Calculated properties

According to DFT-PBEsol, a Mo-on-Ti substitution in Al1 C1 Nb1 Ti1 [P-3m1, #164] (site fraction 1/8) (remark: doubtful) has an energy of substitution of 0.63 eV.